Computed values

* orthorhombic Ge7C (Imm2, #44), neutral C-on-Ge antisite (C_Ge) (site 2 of 7), 32-atom cell, C-rich growth conditions: PBEsol+D3 (remark: doubtful: it includes the strain energy of another functional's geometry) ΔE_f 2.66 eV
* Hf5C3Sn2 (P-1), neutral C vacancy (site 1 of 2), 30-atom cell, from the pure elements: DFT-PBEsol ΔE_f 3.35 eV
* orthorhombic HfTa3C4 (Cmmm, #65), neutral Ta vacancy (V_Ta) (site 2 of 2), 32-atom host supercell, chemical potentials taken from the elemental phases: DFT-r2SCAN ΔE_f 4.97 eV
* cubic CaLaAuCu (F-43m, #216), neutral Au vacancy (V_Au), 32-atom host supercell, chemical potentials taken from the elemental phases: r2SCAN+SOC (remark: doubtful: it includes the strain energy of another functional's geometry) ΔE_f 2.03 eV
* tetragonal RuPt2Ni2Al5 (P4mm, #99), neutral Pt vacancy (V_Pt) (next to 8 Al, 1 Ni, 4 Pt and 1 Ru), 40-atom host supercell, chemical potentials taken from the elemental phases: DFT-HSE06 (remark: doubtful: it includes the strain energy of another functional's geometry) ΔE_f 2.24 eV
* tetragonal In4PAsSb2 (P-4m2, #115), neutral As-on-P antisite (As_P), 32-atom host supercell, chemical potentials taken from the elemental phases: DFT-HSE06 (remark: doubtful: it includes the strain energy of another functional's geometry) ΔE_f -0.19 eV
* tetragonal Ta3IrRh2 (P4/mmm, #123), neutral Ta vacancy (V_Ta) (next to 4 Ir, 4 Rh and 4 Ta), 24-atom host supercell, chemical potentials taken from the elemental phases: r2SCAN-L (remark: doubtful: it includes the strain energy of another functional's geometry) ΔE_f 1.96 eV
* TaPt2S3Se3 (P3m1), neutral S-on-Se antisite (site 2 of 3), 36-atom cell, from the pure elements: r2SCAN+D3(BJ) ΔE_f -0.44 eV
* tetragonal LaGa3Al (I4mm, #107), neutral Al interstitial (Al_i), 25-atom host supercell, chemical potentials taken from the elemental phases: DFT-PBEsol ΔE_f 2.99 eV
* cubic Laves phase YbIr2, neutral Ir-on-Yb antisite (Ir_Yb), 24-atom cell, Ir-rich growth conditions: r2SCAN-L (remark: doubtful: it includes the strain energy of another functional's geometry) ΔE_f 1.88 eV
* tetragonal BaPdCu5P2 (P4/mmm, #123), neutral P-on-Pd antisite (P_Pd), 36-atom host supercell, chemical potentials taken from the elemental phases: WC (remark: doubtful: it includes the strain energy of another functional's geometry) ΔE_f -0.28 eV
* rhombohedral ordered GaP0.625As0.375 (R3m, #160), neutral P vacancy (V_P) (site 5 of 5), 48-atom host supercell, chemical potentials taken from the elemental phases: DFT-PBEsol ΔE_f 3.33 eV
* tetragonal TaPt12Al3 (P4/mmm, #123), neutral Al vacancy (V_Al) (site 2 of 2), 32-atom host supercell, chemical potentials taken from the elemental phases: PET-OMAD-S (machine-learned potential) ΔE_f 3.41 eV
* Ti2CuSn (P4/mmm), neutral Sn vacancy, 32-atom cell, from the pure elements: DFT-r2SCAN ΔE_f 3.45 eV
* SrCaSSe (R3m), neutral Ca vacancy, 28-atom cell, from the pure elements: DFT-PBEsol ΔE_f 7.05 eV
* Ge3Si7 (I-4m2), neutral Si vacancy (site 1 of 4), 50-atom cell, Si-rich: DFT-PBEsol ΔE_f 3.63 eV